Calculated properties

## NbMoS2Se2 (Cm)
PET-MAD-S 1.6 (machine-learned potential) results
remark: doubtful: it includes the strain energy of another functional's geometry
E_form: -0.97 eV atom⁻¹

## ordered Mg0.2Cd0.2Zn0.6O (R3m)
DFT (PBE) results
E_form: -1.54 eV atom⁻¹

## LiFeF4 (Cmmm)
WC results
remark: not the ground state
E_form: -2.36 eV atom⁻¹

## Pb2BiAsO6 (P4/mmm)
r2SCAN meta-GGA results
remark: doubtful: it includes the strain energy of another functional's geometry
E_form: -1.00 eV atom⁻¹

## MnFe2Al (I4/mmm)
rVV10 results
remark: doubtful: it includes the strain energy of another functional's geometry
E_form: -0.22 eV atom⁻¹

## In3PAsBi (Imm2)
DFT-LDA results
E_form: -0.09 eV atom⁻¹

## ordered PtNiGe0.25Si1.75 (Pm)
SevenNet-0 (machine-learned potential) results
E_form: -0.58 eV atom⁻¹

## ordered CdTe0.75Se0.25 (P-43m)
DFT (PBE) results
E_form: -0.49 eV atom⁻¹

## Be3ZnS2Se2 (P3m1)
MACE-MPA-0 (machine-learned potential) results
E_form: -0.85 eV atom⁻¹

## Fe3GeC2 (P63/mmc)
DFT (PBE) results
E_form: 0.21 eV atom⁻¹

## W3ZrO8 (P2/m)
DFT (PBE) results
E_form: -2.11 eV atom⁻¹

## Al2NP (P3m1)
r2SCAN meta-GGA results
E_form: -0.84 eV atom⁻¹